MoSi2-type OsAl2, zinc replacing aluminum (Zn_Al), -1.6% biaxial strain in the (001) plane, 1/32 doping | DFT-PBE | computed widest gap near the Fermi level: 0.354 eV | computed gap between filled and empty levels: 0.000 eV
AlV2Re [Fm-3m] | DFT (LDA) | volume: 13.3 Å³/atom